Within DFT (r2SCAN), Lu incorporated on the Zr sublattice (7-fold site) in Zr$_{5}$Te$_{4}$ [No. 87] (1 of 15 replaced) is found to have an a-axis length of 10.89 Å, a cell length c of 3.904 Å, a mean dopant-site bond length (CN = 7) of 3.046 Å and a ΔV/V (per-atom volumes) of 1.110 %.
Within MACE-MPA-0+D3(BJ) (machine-learned potential), P substituting for O (next to 6 Sr) in BaSr3O4 [Pm-3m] (1 in 16) is found to have a ΔE$_{sub}$ of 5.47 eV.
NaAgZn$_{2}$In$_{2}$S$_{6}$ [No. 6] was studied in PET-MAD-S 1.6 (machine-learned potential), where its shear modulus (VRH average) equals 16.18 GPa, its aggregate Young's modulus Y (VRH) equals 44.16 GPa, its highest zone-center phonon frequency of the computed cell equals 364.9 cm⁻¹, its polycrystalline Poisson's ratio ν (Hill average) equals 0.364, its longitudinal sound speed in the polycrystalline material equals 4.331 km s⁻¹ and its transverse wave speed c$_{T}$ in a polycrystalline solid equals 2.001 km s⁻¹.
A (101)-oriented surface of RaCd$_{2}$P$_{2}$ [No. 139] (12.2 Å thick layer) was studied in sX-LDA, where its ionisation energy equals 4.81 eV.
C incorporated on the N sublattice (5-fold site) in Ca$_{2}$NbN$_{3}$ [No. 36] (dopant: C, 16.7%) was studied in DFT (r2SCAN), where its cell spin magnetic moment equals 1 μB and its highest spin moment of any atom equals 0.477 μB.
Cs$_{2}$Al$_{2}$P$_{2}$O$_{9}$ [No. 2] was studied in HISS, where its theoretical widest DOS gap near the Fermi level E$_{F}$ equals 7.728 eV and its theoretical energy of the lowest unoccupied state relative to the highest occupied state equals 7.728 eV.
The (010) surface of PbBiO2F [P21/m] (7.7 Å film) was studied in DFT-PBEsol, where its ionisation energy equals 5.02 eV.
The (11-20) surface of η-Ti3N2 [R-3m] (4.5 Å film) was studied in DFT-PBEsol, where its average DOS within approximately ±0.2 eV of the Fermi level equals 0.638 states/eV per atom.